First-principles data

VWB4 in Pmmm, #47 was studied in HSE06 hybrid DFT, where its θ_D^el equals 769.9 K.
Ba2NiAg3Si2 in P3m1, #156 was studied in HSE06 hybrid DFT, where its volume equals 24 Å^3/atom.
Within GGA-PBEsol, Ag2PbSnO4 in P-6m2, #187 (under 9 GPa pressure) is found to have a volume of 15 Å^3/atom.
Within SevenNet-l3i5+D3(BJ) (machine-learned potential), C22H24Te4 in P-1, #2 is found to have an E_f of 0.0 eV per atom.